According to r2SCAN on HSE06 geometries, the Ga–vacancy complex (GaMg–VMg) in magnesium oxide (MgO) [Fm3̄m] (charge +1, spin 1, about C2v symmetry, nucleus: Mg with 6 O at 2.04 to 2.15 Å, 2.15 Å from the atom with the most spin, mean of 4 alike) has a quadrupole coupling eQVzz/h of ²⁵Mg of 2.29 MHz and a net spin on the atom (in its Voronoi cell) of -0.005 electrons.